We ran HSE06 on r2SCAN geometries on an In atom (bonded to 6 O at 2.08 to 2.40 Å) in amorphous In-Ga-Zn-O (In:Ga:Zn = 10:1:1) (defect-free, quenched sample 2) (remark: such values missed their lab check, which had only other elements; a learned potential made the glass; the sign means little, as η is near 1) and found that its quadrupole coupling C_Q of ¹¹⁵In is -277 MHz.

When the reaction Cu(acac)2* → Cu(acac)* + acac* on Al-terminated θ-CuAl2(001) precovered with 1.6 acac per nm² (1.83 nm² cell, acac: acetylacetonate) is calculated with r2SCAN+rVV10//rev-vdW-DF2 (remark: the same calculation in rev-vdW-DF2 missed its lab check on clean surfaces' barriers; the barrier may be far too high, as the path may not begin at the reactant's lowest pose; the saddle has no imaginary mode on a rigid slab; the surface itself rearranges), the energy of the transition state relative to the gas-phase reactant is -3.60 eV.